Computed values

Task: estimate the WC result for the (001) surface of Ca4PtAu (C2/c) (5.5 Å film).
Answer: work function 1.90 eV

Task: estimate the DFT-PBEsol result for RbNa$_{2}$Bi (Pmmn).
Answer: shear modulus (Hill average) 6.54 GPa, Young's modulus (Hill average) 16.47 GPa, Poisson's ratio (Hill average) 0.260, longitudinal speed of sound in a polycrystal 2.314 km/s, transverse speed of sound in a polycrystal 1.318 km/s and elastic Debye temperature 130.2 K

Task: estimate the DFT-HSE06 result for Pb-site Mg (site 1 of 2) in Pb$_{3}$O$_{4}$ (Pbam) (substituted fraction x = 1/12).
Answer: theoretical widest gap near the Fermi level 1.308 eV and theoretical gap between filled and empty levels 0.000 eV
In experiments on undoped Pb3O4 (red lead, P42/mbc), the band gap is 2.14 eV.

Task: estimate the MS0 result for neutral Al on the Ni site (next to 6 Al and 4 Ni) in CaNi$_{5}$Al$_{7}$ (Imm2) (supercell of 26 atoms).
Answer: density of states within about 0.4 eV of the Fermi level 0.368 states/eV per atom

Task: estimate the DFT-PBEsol result for the (11-20) surface of LaYGa2Al2 (P-3m1) (4.3 Å film).
Answer: work function 3.57 eV

Q: What does DFT-HSE06 give for a (1 0 0)-oriented Ca$_{2}$AsH surface (P4/nmm) (6.5 Å thick layer)?
A: The ionization energy is 3.56 eV.

Q: What does DFT-r2SCAN give for a (0 0 1)-oriented Ag$_{2}$CuIn$_{4}$ surface (C2/m) (16.2 Å thick layer)?
A: The work function is 4.10 eV.

Q: What does optB86b-vdW give for LaPd6Si4 (P-6m2)?
A: The density of states within about 0.4 eV of the Fermi level is 0.452 states/eV per atom.

Q: What does OFR2 give for a neutral Mg-site vacancy in MgY$_{2}$S$_{4}$ (Cmc2$_{1}$) (supercell of 28 atoms)?
A: The theoretical widest gap near the Fermi level is 1.430 eV and the theoretical gap between filled and empty levels is 0.000 eV.
In experiments on undoped MgY2S4 (monoclinic), the band gap is 2.38 eV.

Task: estimate the PBEsol+DMFT result for YCo$_{4}$Ni$_{8}$ (C2/m).
Answer: largest lasting moment of a d shell in the paramagnet 0.920 μB and largest instantaneous moment of a d shell 1.618 μB

Task: estimate the DFT-HSE06 result for a (0 1 0)-oriented Li$_{3}$Tl$_{2}$Br$_{5}$ surface (C2/m) (6.3 Å thick layer).
Answer: mean distance to the nearest neighbour 2.603 Å, distance between the film's outermost nuclei 4.475 Å and shortest distance between two atoms 2.376 Å

Q: What does B3LYP give for AgSnSiAs3 (P1)?
A: The energy of mixing from AgSn2As3 and AgSi2As3 in the Cc structure is 2.663 meV/atom.